DFT results

Ru3Ir2Ni (P3m1, trigonal)
functional: r²SCAN
cell volume per atom: 13.3 Å³/atom

SnPb4HgSe6 (C2, monoclinic)
functional: r²SCAN
cell volume per atom: 28.3 Å³/atom

Si8C2Sn3Ge3 (C2, monoclinic)
functional: PBEsol
cell volume per atom: 19.7 Å³/atom

Ru4Co4NiRh3 (Fmm2, orthorhombic)
functional: MACE-MPA-0 (machine-learned potential)
cell volume per atom: 13.0 Å³/atom

Lu2SnTe (I-42d, tetragonal)
functional: HSE06
cell volume per atom: 40.2 Å³/atom

LaZnGe2 (Cmcm, orthorhombic)
functional: SevenNet-l3i5 (machine-learned potential)
cell volume per atom: 21.6 Å³/atom

Rb2TeBr2Cl2I2 (C2/m, monoclinic)
functional: PET-MAD-S 1.6 (machine-learned potential)
cell volume per atom: 37.3 Å³/atom

CaCdI4 (C2/m, monoclinic)
functional: r2SCAN+D3(BJ)+SOC
cell volume per atom: 38.4 Å³/atom

Cu2I3 (Cc)
functional: SevenNet-0 (machine-learned potential)
cell volume per atom: 32.3 Å³/atom

Sc4SnSe2S (Imma, orthorhombic)
functional: PET-MAD-S 1.6 (machine-learned potential)
cell volume per atom: 21.2 Å³/atom

Ag5Cu4 (P31m, trigonal)
functional: PET-MAD-S 1.6 (machine-learned potential)
cell volume per atom: 14.9 Å³/atom

Ba2LiAg3In2Ge2 (Pmm2, orthorhombic)
functional: r²SCAN
cell volume per atom: 25.0 Å³/atom

Hf3Ti3CoSb2 (P-62m, hexagonal)
functional: HSE12s
cell volume per atom: 18.8 Å³/atom

GdCd3 (P6_3/mmc, hexagonal)
functional: r²SCAN
cell volume per atom: 23.7 Å³/atom

V2Pd3 (Cmcm, orthorhombic)
functional: r²SCAN
cell volume per atom: 14.1 Å³/atom

Nb6Mn5Ru (Immm)
functional: PBEsol
cell volume per atom: 14.2 Å³/atom

KTlCl2 (Fm-3m, cubic)
functional: PET-OMat-S (machine-learned potential)
cell volume per atom: 29.1 Å³/atom

Zr6SnBi2 (P-62m, hexagonal)
functional: r²SCAN
cell volume per atom: 23.7 Å³/atom

Mo2NiPd11Zn2 (I4/mmm, tetragonal)
functional: BEEF-vdW
cell volume per atom: 15.1 Å³/atom

MnGa12 (Im-3)
functional: r²SCAN
cell volume per atom: 17.0 Å³/atom

CsRbH2Br4 (I422, tetragonal)
functional: HSE06
cell volume per atom: 34.1 Å³/atom

CaPd4P2 (P4_2/mnm, tetragonal)
functional: PBEsol
cell volume per atom: 15.7 Å³/atom

Pd2Ni2SnGe (P-1, triclinic)
functional: MACE-MPA-0 (machine-learned potential)
cell volume per atom: 15.2 Å³/atom

pyrite-type zinc diselenide (Pa-3, cubic)
functional: PBEsol
cell volume per atom: 20.3 Å³/atom

W5Mo (P4/mmm)
functional: r2SCAN+SOC
cell volume per atom: 15.9 Å³/atom

ULa2O6 (P-3m1, trigonal)
functional: r2SCAN+rVV10
cell volume per atom: 14.3 Å³/atom

CaRhFeAsP (C2)
functional: r²SCAN
remark: doubtful: it relaxed to a cell whose proportions differ from the given one's by over 8%
cell volume per atom: 16.9 Å³/atom

La3Ag2NiSn3 (P-62m, hexagonal)
functional: r²SCAN
cell volume per atom: 24.9 Å³/atom

HfFeRhAl (F-43m, cubic)
functional: SevenNet-l3i5 (machine-learned potential)
cell volume per atom: 14.6 Å³/atom

Ti2Co3NiSiGe3 (P1, triclinic)
functional: PBEsol
cell volume per atom: 13.3 Å³/atom

HfMn5O6 (P-6)
functional: HSE06
remark: not the ground state
cell volume per atom: 12.0 Å³/atom

Ti3Ni2Si4 (C2/m)
functional: r2SCAN+rVV10
cell volume per atom: 13.4 Å³/atom